Calculated properties

According to LAK, Sr2SnSb2 (space group Cmc21) (remark: doubtful: it includes the strain energy of another functional's geometry) has a formation energy per atom of -0.7 eV atom⁻¹.
At the DFT-HSE06 level, tin substituting for indium (site 3 of 5) in In5GaP2Sb4 (space group P1) (1 in 10) shows a DOS within ~0.4 eV of E_F of 0.147 states/eV per atom.
According to DFT-PBEsol, the neutral yttrium vacancy in Y2GaSnGe (space group P2_1/m) (30-atom cell, from the pure elements) has an energy of formation of 3.7 eV.
According to DFT-r2SCAN, a neutral Ba vacancy in BaLa2FeS5 (space group I4/mcm) (36-atom cell, from the pure elements) has an energy of formation of 5.3 eV.
At the OFR2 level, a neutral tin self-interstitial in SrZnGa2Sn (space group Imm2) (25-atom cell) shows a DOS within ~0.4 eV of E_F of 0.312 states/eV per atom.
According to DFT-r2SCAN, a neutral As-on-P antisite (next to 4 In) in In5Al3P3As5 (space group Pm) (32-atom cell, from the pure elements) has an energy of formation of 0.1 eV.
According to DFT-r2SCAN, the (001) surface of MgAgF4 (space group P21/c) (10.8 Å film) has a DOS within ~0.2 eV of E_F of 0.661 states/eV per atom.
At the HSE06+D3(BJ) level, a two-dimensional (2D) nanosheet of PdSnSe4 (space group P2/m) (2 layers) shows a calculated direct band gap of 1.176 eV.
According to AM05, the neutral sulfur vacancy in Ca3STe2 (space group P6_3/mmc) (36-atom cell, from the pure elements) (remark: doubtful: it includes the strain energy of another functional's geometry) has an energy of formation of 4.5 eV.
At the mBEEF level, MgPt6Sn (space group P4/mmm) shows a DOS within ~0.4 eV of E_F of 0.584 states/eV per atom.
According to DFT-r2SCAN, TiMoPd (space group P4/nmm) has a cell volume per atom of 15 Å3/atom.
According to DFT-r2SCAN, the (110) surface of Sc2RhZn (space group Fm-3m) (6.9 Å film) has a mean nearest-neighbour distance of 2.746 Å, a geometric slab thickness excluding atomic radii of 4.676 Å and a shortest interatomic distance d_min of 2.596 Å.
According to r2SCAN+SOC, La3W2N6 (101) (space group I4/mmm) (7.8 Å film) (remark: doubtful: it includes the strain energy of another functional's geometry) has a surface energy per unit area of 1.3 J/m^2.
At the r2SCAN+SOC level, La2BiTe (101) (space group I4_1/amd) (11.6 Å film) shows an electron work function of 3.2 eV.
At the BLYP level, antimony substituting for phosphorus in In4NPAs2 (space group Pm) (1 in 4) (remark: doubtful: it includes the strain energy of another functional's geometry) shows an energy of substitution of 0.8 eV.
At the WC level, Cd3Zn2Te4Se (space group Cm) shows a hole effective mass (harmonic mean over directions) of 0.156 m_0 and a mixing energy relative to Cd3Zn2Se5 and Cd3Zn2Te5 in the Cm structure of 9.708 meV atom⁻¹.
At the WC level, Hf substituting for Ti in Ti2Co3Ni (space group R-3m) (1 in 8) shows a spin polarization near the Fermi level of -26.06 %, a total magnetization of the cell of 8.293 μB and a largest local spin magnetic moment μ_spin of 0.921 μB.
According to DFT-PBEsol, indium substituting for zinc (site 1 of 2) in MgZn4 (space group C2/m) (1 in 24) (remark: doubtful) has a DOS within ~0.4 eV of E_F of 0.299 states/eV per atom.
According to r2SCAN+D3(BJ)+SOC, Pd substituting for Ag (6-fold site) in Ca3Ag8 (space group Im-3m) (1 in 32) has an energy of substitution of -0.6 eV.
At the r2SCAN+rVV10 level, a neutral Sr vacancy in SrTlSCl (space group R3m) (28-atom cell) shows a mean radial shift ⟨Δr⟩ of the defect's first neighbours (negative if inward) of 0.212 Å and a maximum change in position of a host atom of 0.991 Å.
At the r2SCAN+D3(BJ)-ATM level, zirconium substituting for scandium in ScSi2TaO8 (space group I-4) (1 in 4) shows a total magnetization of the cell of 1 μB and a largest local spin magnetic moment μ_spin of 0.138 μB.
According to DFT-PBEsol, a film, in (10-11) orientation, of Mn3Sn2 (about 9 Å thick) (remark: not the ground state; doubtful) has a magnetic moment per atom of 0.1 μB/atom.
At the DFT-r2SCAN level, rhenium substituting for niobium in Nb3S4 (space group P6_3/m) (1 in 12) shows a DOS within ~0.4 eV of E_F of 0.284 states/eV per atom.
At the PET-MAD-S 1.6 (machine-learned potential) level, Pd4SnPb (space group Pmn2_1) shows a cell volume per atom of 17 Å3/atom.
According to DFT (LDA), the neutral rubidium vacancy in Rb2NaP (space group P6_3/mmc) (32-atom cell) (remark: doubtful) has a total magnetization of the cell of 0.395 μB and a largest local spin magnetic moment μ_spin of 0.021 μB.
At the DFT-HSE06 level, gold substituting for platinum in LaPtPdIn (space group P-6m2) (1 in 8) shows an energy of substitution of 0.7 eV.
At the DFT-PBEsol level, S substituting for Se (5-fold site) in CaY6Se8 (space group Fm-3m) (12.5% S) shows a DOS within ~0.4 eV of E_F of 0.265 states/eV per atom.
At the PET-MAD-S 1.6 (machine-learned potential) level, VGaO2 (11-20) (space group R-3m) (4.1 Å film) shows a surface energy per unit area of 1.5 J/m^2.
At the DFT-r2SCAN level, a neutral Ca-on-Mg antisite (site 3 of 3) in CaMg5Sc4 (space group P4/mmm) (40-atom cell, from the pure elements) shows an energy of formation of 1.1 eV.
According to HLE17, ZnCdSiF8 (space group Cm) has a m_e* of 0.57 m_0.
At the rev-vdW-DF2 level, TaWS4 (space group R3m) shows a DOS within ~0.4 eV of E_F of 0.344 states/eV per atom.
At the DFT-HSE06 level, phosphorus substituting for arsenic in Cs2SrCdAs2 (space group P-4m2) (1 in 16) shows an energy of substitution of 0.3 eV.